Simulation summary

compound  symmetry  functional  θD from the mean sound velocity [K]
Ag₃SbS₂Te₂  C2  PBEsol  152.6
Be2Ge2PBi3  C2  PET-OMat-S (machine-learned potential)  234.2